[DFT-r2SCAN] Sc6PdTe2 (Pnma): density = 5.05 g/cc, ΔE vs. competing phases = 2 meV atom⁻¹, energy of cohesion = 4.48 eV/atom, electronic density of states at the Fermi level N(E_F) = 0.78 per eV per atom
[DFT-HSE06] Bi₂GaCsSb₂ (Pnma): calculated bandgap energy = 0.57 eV
[DFT-r2SCAN] γ-Y₂Si₂O₇: LTC in the direction of easiest heat flow at 300 K from the phonon Boltzmann equation at the r2SCAN level = 6.59 W/(m·K)
[r²SCAN, for the best-conducting or the mean polarisation] PtMn₃ (P6₃/mmc) (remark: above a zero of ε1 at 1.11 eV that is too damped to count): lowest plasmon energy for the most conductive or the average polarisation = 11.17 eV
[DFT-HSE06] BaS8 (C2): calculated bandgap energy = 2.44 eV
[DFT-r2SCAN] InO (Pnnm): magnetization M = 0.00 μB/atom
[DFT-r2SCAN] TaC (P6₃/mmc): density = 14.26 g/cc, ΔE vs. competing phases = 27 meV atom⁻¹, energy of cohesion = 8.45 eV/atom, electronic density of states at the Fermi level N(E_F) = 0.24 per eV per atom [measured: TaC (NaCl type, Fm-3m): cohesive energy = 8.49 eV per atom; TaC (rock salt, Fm-3m): density = 14800 kg/m³]
[DFT-HSE06] TaCuO₃ (R3̄c), temperature: 300: HSE06 lattice thermal conductivity κ_lat in the c direction at 300 K from the phonon Boltzmann equation = 6.30 W/(m·K)
[r²SCAN+rVV10] SnHgCu₂Te₃S (Cm): volume per atom = 27.4 Å3/atom
[strained cells' levels (r²SCAN, without spin-orbit coupling)] Sc₅Cu₉Se₁₂ (Pm): deformation potential Ξ of the conduction band = 0.9 eV
[r²SCAN+rVV10] SnGaBaCsTe₄ (P2₁/c): shear modulus = 9 GPa, modulus of elasticity = 24 GPa
[DFT-HSE06] WBaO₄ (P2₁/c): calculated bandgap energy = 5.16 eV
[DFT-r2SCAN] BiPm₂I₂ (R3̄m): electrical resistivity due to phonon scattering at 300 K in the direction of highest conductivity, calculated with r²SCAN = 34.39 uOhm cm
[Boltzmann equation in PET-MAD, on a structure that the potential relaxed and DFT didn't] V₂O₅ (P2₁/m), temperature: 300: mean lattice thermal conductivity κ_L at 300 K (BTE, machine learning potential) = 4.17 W/(m·K), maximum directional lattice thermal conductivity κ_lat at T = 300 K (BTE with MLIP force constants) = 7.87 W/(m·K), directionally averaged lattice thermal conductivity κ_L of the isotopically pure crystal at 300 K from the phonon BTE with an ML potential = 4.18 W/(m·K), mode-averaged relative phonon linewidth ⟨Γ/ω⟩ (MLFF + BTE, 300 K) = 3.56 %, proportion of lattice thermal conductivity due to interband phonon tunnelling at 300 K (Boltzmann transport, machine-learned interatomic potential) = 12.76 %, relative contribution of four-phonon processes to the scattering of heat-carrying modes at 300 K, from the Boltzmann transport equation with a machine-learned potential = 10.2 % [measured: V2O5 (Pmmn): thermal conductivity = 4.4 W/(m K) (298 K)]
[the Bethe-Salpeter equation for an X-ray absorption spectrum (on r²SCAN's bands)] TaOI₃ (P2₁/m), element: O: BSE absorption cross-section at the first O K-edge peak = 3.50 Mb
[DFT-r2SCAN] Lu₂SrO₄ (Cmcm): shear modulus = 74 GPa, modulus of elasticity = 188 GPa
[r²SCAN's bands fitted to HSE06's (with spin-orbit coupling)] RaCu2SnTe4 (P3121), temperature: 600, bands: hse06, carriers: electrons, doping: 19: electronic band gap used (HSE06 hybrid functional, spin-orbit effects included) = 0.76 eV
[DFT-HSE06] Rh₂PtO₅ (C2/c): calculated direct band gap = 1.49 eV, density = 9.28 g/cc, ΔE vs. competing phases = 89 meV atom⁻¹
[DFT-r2SCAN] NbAlO₄ (I4₁md), (110) face: surface energy = 1.07 J m⁻²
[rev-vdW-DF2] Li2MgB4 (R-3m): density = 1.80 g/cc, ΔE vs. competing phases = 39 meV atom⁻¹, electronic density of states at the Fermi level N(E_F) = 0.22 per eV per atom
[DFT-r2SCAN] ZnBe₂Li₃As₃ (P3m1): ε_elec from r2SCAN = 8.68
[r²SCAN+rVV10] PbCaSe₂ (R3̄m): formation energy per atom = -1.48 eV/atom
[DFT-r2SCAN] HfCuTlS₃ (Pnma): magnetization M = 0.00 μB/atom
[r²SCAN+U] CuZn₂As₂O₈ (P1̄): shear modulus = 39 GPa, modulus of elasticity = 103 GPa